{"formula": "Mg5NbRh6", "sg": "P-3m1", "case": "element: Rh", "xc": "r2SCAN, initial state alone", "average Rh 3d5/2 binding energy in the initial-state approximation [eV]": 306.19, "span of 3d5/2 core-level energies over all rhodium sites without final-state effects [eV]": 0.93}